compound	system	functional	remark	result
the reaction CH3CCHC(CH)O* → CH3CCHC(C)O* + H* on Mo(321)	-	r2SCAN+rVV10//rev-vdW-DF2	not checked against measurements	reaction energy (each species adsorbed separately) -0.72 eV
SiHN(C(CH3)(NCH3))(CH3)* → SiN(C(CH3)(NCH3))(CH3)* + H* on the Ir(111) surface	-	rev-vdW-DF2	not checked against measurements	reaction energy (each species adsorbed separately) 0.07 eV
H-transfer step from adsorbed CH3C(C)CC(CH3)CHO to the Ru(10-11) surface, CH3C(C)CC(CH3)CHO* → CH3C(C)CC(CH3)CO* + H*	-	optB88-vdW//rev-vdW-DF2	not checked against measurements	reaction energy (each species adsorbed separately) -0.48 eV
(111) surface of silicon with one H atop every top-layer Si atom	etch step (*Si)2SiCl2 → the surface without it + SiCl2(g) (SiCl2 leaving; once the site has reacted with 1 HCl), 1.15 nm² cell	rev-vdW-DF2//r2SCAN+rVV10	not checked against measurements	reaction energy (to the adsorbed products, before desorption) 2.22 eV
W(110) whose terrace holds 8.0 O atoms per nm²	etch step *WO2 + *O → WO3(g) (the W is an adatom, and takes O from the terrace), 1.13 nm² cell	rev-vdW-DF2//r2SCAN+rVV10	not checked against measurements	reaction energy (to the separated products) 5.31 eV; reaction energy (to the adsorbed products, before desorption) 0.15 eV; desorption energy of the gaseous product 5.16 eV; reaction energy (to the adsorbed product in its lowest form found) 0.00 eV; desorption energy of the gaseous product (from its lowest adsorbed form found) 5.30 eV
amorphous SiO2 with 4.1 Si-CH3 per nm²	etch step (*O)3Si(CH3) + HF(g) → (*O)3SiF + CH4(g) (HF replacing CH3), at a site where one Si atom starts bonded to O at 1.62, O at 1.64, O at 1.67, C at 1.85 Å, 1.45 nm² cell	r2SCAN+rVV10	not checked against measurements; may include the release of crowding strain; one patch of a glass that a learned potential made; one site of one small amorphous model	reaction energy (from the separated reactants to the separated products) -1.73 eV; reaction energy (from the separated reactants to the adsorbed products, before desorption) -1.92 eV; desorption energy of the gaseous product 0.19 eV
amorphous Si3N4 surface with 4.3 NH2 nm⁻² and 4.3 NH nm⁻²	reaction N-H* + Ru(tmm)(CO)3 → N-Ru(CO)3(tmm·H)* (Ru(tmm)(CO)3 = tricarbonyl(trimethylenemethane)ruthenium) at a full inhibitor layer of butylamine (bound by BuNH2 → C4H11N*; 1.7 per nm²), 1.16 nm² cell	optB88-vdW//r2SCAN+rVV10	not checked against measurements; its edge-sharing tetrahedra may be unusually reactive; one patch of a glass that a learned potential made; other bonds change too; the slab has a lower form	reaction energy (from the separated reactants to the adsorbed products) -0.98 eV
a-HfO2 with an OH site density of 6.7 sites/nm²	reaction O-H* + SiMe3(NMe2) → O-SiMe3* + HNMe2 (SiMe3(NMe2) = (dimethylamino)trimethylsilane), 1.19 nm² cell	r2SCAN+rVV10	not checked against measurements; one patch of a glass that a learned potential made	reaction energy (from the separated reactants to the adsorbed products) -1.16 eV